DFT results

PBEsol run on ordered PbS0.625Se0.375 (Pm), neutral point defect V_Se (site 3 of 3), 32 atoms per supercell, pure elements as reference finished: formation energy = 2.12 eV
r2SCAN+SOC run on ScPt5P (P4/mmm), neutral point defect Sc_Pt (11-fold site), 28 atoms per supercell, pure elements as reference (remark: doubtful: it includes the strain energy of another functional's geometry) finished: formation energy = -0.59 eV
v2-sregTM run on Ag3In (100) surface (I4/mmm), t_film = 8.3 Å finished: theoretical band gap = 0.00 eV
HSE06 run on Mg4In3 (P63/m), Cu substituting for Mg (next to 9 In and 3 Mg), 1 in 16 (remark: doubtful) finished: substitution energy = 0.44 eV
HISS run on Ga4Al3As7 (Imm2) finished: theoretical widest gap near the Fermi level = 2.216 eV, theoretical gap between filled and empty levels = 2.216 eV
HSE06 run on Au4In7Bi (P-43m), neutral point defect Au_i, 24 atoms per supercell, pure elements as reference (remark: doubtful: it includes the strain energy of another functional's geometry) finished: formation energy = 0.88 eV
PBEsol run on NiCr2S4 (C2/m), (001) surface, 10.3 Å film finished: work function = 5.26 eV
r2SCAN run on Y2Pt3AuAl4 (P-4m2), neutral point defect Au_Y, 30 atoms per supercell, pure elements as reference finished: formation energy = 3.42 eV
r2SCAN run on ordered CdSe0.5Te0.5 (P4/nmm) finished: density of states within about 0.2 eV of the Fermi level = 0.218 states/eV per atom
PBEsol+D3(BJ) run on ordered Mg0.5Zn1.5SiO4 (Imm2), neutral point defect V_O (next to 1 Mg, 2 Si and 1 Zn), supercell size: 28 atoms finished: theoretical widest gap near the Fermi level = 1.874 eV, theoretical gap between filled and empty levels = 1.874 eV
r2SCAN+D3(BJ) run on CsY2F7 (Cmmm), neutral point defect V_F (site 1 of 3), supercell size: 40 atoms finished: net spin moment of the cell = 1 μB, largest spin moment on one atom = 0.057 μB
PBEsol run on CaAuAl (P-62m) (remark: without LO-TO splitting) finished: highest zone-center phonon frequency = 284 cm⁻¹
PET-OMat-S (machine-learned potential) run on VMnGa (I4mm), neutral vanadium on the Ga site, 27 atoms per supercell, pure elements as reference finished: formation energy = 0.05 eV
r2SCAN run on FeRh2Al8 (Immm), (001) surface, 16.0 Å film (remark: not the ground state) finished: surface energy = 1.82 J/m²
PBEsol run on HfCo4Ag (F-43m), neutral point defect Ag_Hf, supercell size: 24 atoms finished: density of states within about 0.4 eV of the Fermi level = 1.222 states/eV per atom, spin polarisation near the Fermi level = -62.91 %, net spin moment of the cell = 21.4 μB, largest spin moment on one atom = 1.479 μB
r2SCAN+SOC run on NbW5Mo4 (101) surface (P4/mmm), t_film = 12.4 Å finished: surface energy = 3.79 J/m²
LDA run on Rb2RuCl4Br2 (I4/mmm) finished: net magnetic moment = 0.22 μB per atom
LDA run on Rb2CdCl2Br2 (I4/mmm), (001) surface, 8.4 Å film finished: electron affinity = 3.30 eV
HSE06 run on Hf2Zr4Pt3AuNi2Al6 (Cm) finished: density of states within about 0.4 eV of the Fermi level = 0.274 states/eV per atom
rSCAN run on RbKTlFeO4 (I-4) (remark: not the ground state; doubtful: it includes the strain energy of another functional's geometry) finished: energy of mixing from K2TlFeO4 and Rb2TlFeO4 in the I-4 structure = 10.93 meV/atom
MS-B86bl run on ordered CdS0.5Se0.5 (I-42d) finished: theoretical smallest direct gap = 1.145 eV
r2SCAN run on Mg2Ti4CN (11-20) surface (P-3m1), t_film = 6.1 Å finished: mean distance to the nearest neighbour = 2.243 Å, distance between the film's outermost nuclei = 4.491 Å, shortest distance between two atoms = 1.913 Å
r2SCAN run on Zr2Pt2AlBi (Fdd2), point defect Ag_Pt, 1/8 substitution finished: substitution energy = 3.50 eV
PET-MAD-S 1.6 (machine-learned potential) run on BaLa2Pt (R-3m) finished: lowest optical phonon at the zone centre (negative if imaginary) = 23.98 cm⁻¹